DFT results

Calculations on Ag2CuAuPd2Sn2 (Pm) (1 + 1 superlattice) with MACE-MPA-0 (machine-learned potential) (remark: doubtful: it relaxed to a cell whose proportions differ from the given one's by over 8%) yield a Hill shear modulus of 20.00 GPa, a Young's modulus (Voigt–Reuss–Hill average) of 56.08 GPa, a highest phonon frequency at q = 0 for the cell used in the calculation of 152.0 cm^-1, a Voigt-Reuss-Hill Poisson ratio ν_VRH of 0.402, a longitudinal sound speed in the polycrystalline material of 3.337 km/s and a speed of sound (shear waves, polycrystal) of 1.351 km/s.